Computed values

(010)-oriented As2TeSe2 surface (space group No. 14) by r2SCAN+D4 => valence band maximum below the vacuum level 5.27 eV
thallium bismuth telluride (space group No. 166) by r2SCAN+rVV10 => ΔEf -0.34 eV/atom